Computed values

L12 ScPd$_{3}$ (Pm$\bar{3}$m, No. 221), spin-restricted by r²SCAN → theoretical density 9.64 g/cm^3, cohesive energy per atom 4.95 eV per atom, DOS at E$_{F}$ 0.592 per eV per atom
monoclinic ZrMo$_{2}$O$_{8}$ (C2/m, No. 12) by r²SCAN → high-frequency dielectric constant 4.22
monoclinic Ta$_{5}$W (101) surface (C2/m, No. 12) by r²SCAN → work function Φ 4.86 eV
orthorhombic Dy$_{6}$RuCd$_{5}$ (Cmmm, No. 65) by r²SCAN → theoretical density 9.27 g/cm^3, energy above the convex hull of competing phases 0 meV per atom, DOS at E$_{F}$ 0.53 per eV per atom
orthorhombic NbRhGe (Pnma, No. 62) by r²SCAN+rVV10 → total magnetic moment per atom 0.00 μB per atom
orthorhombic TiSn$_{2}$Se$_{4}$ (Pbam, No. 55) by HSE → calculated E$_{g}$^dir 0.53 eV, calculated E$_{g}$^SOC 0.48 eV
orthorhombic HfMoSi (101) surface (Pnma, No. 62) by RPBE (remark: on (101), next to Hf and Mo) → activation barrier E$_{a}$ for N$_{2}$(ads) dissociation calculated with the RPBE functional 1.05 eV, E$_{TS}$ for N$_{2}$ dissociation in RPBE -0.454 eV
monoclinic Cu$_{2}$HgSiSeS$_{3}$ (110) surface (Cm, No. 8) by HSE06, as a correction to r²SCAN+rVV10 (remark: about 0.4 eV more on a face of like energy; a learned potential puts a cut that couldn't be used 0.12 J/m² lower) → HSE06 ionization potential 5.53 eV, depth of the HSE06 conduction band minimum below the vacuum level 4.11 eV
trigonal Sn$_{3}$TeSe$_{2}$ (P$\bar{3}$m1, No. 164) by vdW-DF3-opt2 → average volume per atom 28.7 Å^3/atom
hexagonal Y$_{3}$Zr$_{2}$Sb$_{3}$ (P6$_{3}$/mcm, No. 193) by r²SCAN+rVV10 → bulk modulus 89 GPa
monoclinic HfSe$_{2}$S (P2$_{1}$/m, No. 11) by HSE → formation energy from the elements -1.24 eV per atom
trigonal Sr$_{7}$Bi$_{16}$TiO$_{48}$ (P$\bar{3}$1m, No. 162) by GGA-PBEsol → calculated E$_{gap}$ 0.00 eV
tetragonal Hf$_{24}$Ge$_{7}$SiO$_{64}$ (P$\bar{4}$2m, No. 111) by HSE → calculated E$_{gap}$ 6.36 eV
tetragonal AuGaTe$_{2}$ (I$\bar{4}$2d, No. 122), spin-restricted by r²SCAN+rVV10 → formation energy from the elements -0.22 eV per atom
orthorhombic BiInO$_{4}$ (Cmmm, No. 65) by r²SCAN+rVV10 → bulk modulus 162 GPa
orthorhombic ThSi (Pnma, No. 62) by r²SCAN → theoretical density 8.86 g/cm^3, energy above the convex hull of competing phases -31 meV per atom, cohesive energy per atom 6.02 eV per atom, DOS at E$_{F}$ 0.54 per eV per atom; vs experiment: density = 8.962 g/cm³ (X-ray)
orthorhombic perovskite YGaO$_{3}$ by HSE06 with spin-orbit coupling where it matters, at 300 K → n-type DOS effective mass m$_{d}$* at the HSE06 level 0.45 m_0
monoclinic RaGe$_{7}$N$_{10}$ (Pc, No. 7) by G₀W₀@r²SCAN (with r²SCAN's spin-orbit coupling added) → calculated lowest direct G₀W₀ quasiparticle gap including SOC 4.18 eV, smallest vertical gap minus band gap by single-shot GW including spin-orbit effects 0.09 eV
triclinic Cd$_{15}$Be$_{8}$RuO$_{24}$ (13$\bar{1}$) surface (P1, No. 1) by r²SCAN (remark: may be polar) → surface energy 0.86 J/m2
monoclinic BaCu$_{3}$Sb$_{2}$ (001) surface (C2/m, No. 12) by r²SCAN → surface energy 0.53 J/m2
rhombohedral Y$_{2}$Zn$_{2}$Te (01$\bar{1}$8) surface (R$\bar{3}$m, No. 166) by r²SCAN → surface energy 0.93 J/m2
monoclinic Ag$_{2}$Al$_{2}$Se$_{3}$S (C2, No. 5) by HSE06 with spin-orbit coupling where it matters, averaged at 300 K, over all directions → average hole effective mass (HSE06) 1.12 m_0
triclinic ordered GeSe$_{0.25}$S$_{0.75}$ (P$\bar{1}$, No. 2), F$_{\mathrm{S}}$ center by the study of a defect in HSE06 (with r²SCAN+rVV10's lattice and size correction) → defect acceptor ionization energy E$_{A}$ − E$_{V}$ calculated with HSE06 1.01 eV, deepest defect energy level above the VBM or below the CBM, whichever is closer (DFT-HSE06) 0.63 eV, fluorine donor binding energy below the conduction band edge with the HSE06 hybrid functional 0.63 eV
orthorhombic Ti$_{4}$GaN$_{2}$ (Cmcm, No. 63) by r²SCAN → average volume per atom 12.6 Å^3/atom
hexagonal TlSc$_{3}$N$_{2}$ (P6$_{3}$/mmc, No. 194) by r²SCAN → bulk modulus 130 GPa
tetragonal AgCuZnSiTe$_{4}$ (103) surface (I$\bar{4}$, No. 82) by r²SCAN → surface energy 0.41 J/m2
rhombohedral ScIn$_{3}$Se$_{6}$ (R3, No. 146) by r²SCAN → calculated E$_{gap}$ 0.98 eV
Li6Mn2O7 (P-1) by r²SCAN+U → site magnetic moment (max.) 2.54 Bohr magnetons, μ$_{0M}$ 0.00 T, energy of the lowest non-ferromagnetic order relative to the ferromagnetic state -14 meV per magnetic atom
Ir7MoN16 (P1) by HSE → calculated E$_{gap}$ 0.25 eV
Mn3Pd9In3Al (Pm-3m) by r²SCAN → theoretical density 9.85 g/cm^3, energy above the convex hull of competing phases 20 meV per atom, cohesive energy per atom 4.18 eV per atom, DOS at E$_{F}$ 0.34 per eV per atom
trigonal BaSrV$_{4}$N$_{8}$ (P$\bar{3}$1m, No. 162) by r²SCAN → static relative permittivity ε$_{r}$ screening a point charge 17.5
C49 HfSi2 (Cmcm), (021) surface by r²SCAN → work function Φ 4.82 eV; vs experiment: HfSi2 (Cmcm): work function = 4.51 eV (298 K)